First-principles data

According to MGGAC, a sheet of SnGeTe2 [Pmc21] (3 layers) has a theoretical E_g^dir of 0.723 eV.